First-principles data

Crystal, Case, Theory, Remark, Result
Si(111):H with one H per top Si, "etch step (*Si)2Si(OH)2 + H2O(g) + H2O(g) → (*Si)Si(OH)3 + *SiH + H2O(g) (H2O breaking the Si-Si back bond, with a second H2O as the proton's relay; once the site has reacted with 1 H2O), 1.15 nm² surface cell", HSE06-D3(BJ)//r²SCAN+rVV10 with a ωB97M-V cluster correction, r2SCAN+rVV10 missed its lab check on barriers; a higher saddle may lie on the way; other bonds change too, ΔE‡ from an intermediate 1.89 eV; transition state energy with respect to the separated reactants 0.56 eV; reverse barrier height referenced to an intermediate 1.72 eV
SiO2(101) surface (α-cristobalite) bearing 4.9 OH/nm² as single silanols, "reaction O-Si(nPr)Cl2* + H2O → O-SiCl2(OH)* + C3H8 (co-reactant's ligand exchange; following O-H* + Si(nPr)Cl3 → O-Si(nPr)Cl2* + HCl; the grafted Si is bonded to one O of the surface), 1.63 nm² surface cell", HSE06-D3(BJ)//r²SCAN+rVV10, r2SCAN+rVV10 missed its lab check on barriers; a higher saddle may lie on the way, activation energy with respect to the adsorbed reactant 2.33 eV; ETS relative to separated reactants 1.60 eV; reverse activation barrier measured from the adsorbed final state 2.74 eV
(100)-oriented Si0.5Ge0.5 with a 2×1 surface whose dimer atoms each carry one H, "etch step (*Ge)2SiH2 → the surface without it + SiH2(g) (SiH2 leaving; once the site has reacted with 1 H2), site: Si, initial bonds: H 1.49 Å, H 1.49 Å, Ge 2.38 Å, Ge 2.38 Å, bond broken: 2.38 Å, cell area: 1.22 nm²", HSE06-D3(BJ)//r²SCAN+rVV10, r2SCAN+rVV10 missed its lab check on barriers; no saddle was found; one random arrangement of the alloy, reaction barrier height 4.54 eV